r²SCAN+rVV10 run on Al3SbP2 (space group P-421m) finished: lowest E_f (antisite pair) = 3.07 eV
r2SCAN meta-GGA run on RuSmGe (space group Pnma) finished: lowest E_f (antisite pair) = 2.28 eV
r2SCAN meta-GGA run on CoMgSi (space group P4/nmm), elements: metals finished: lowest E_f (antisite pair) = 2.40 eV
r²SCAN+U run on Mo3Ni2Li2O12 (space group C2/c), elements: metals finished: lowest E_f (antisite pair) = 0.25 eV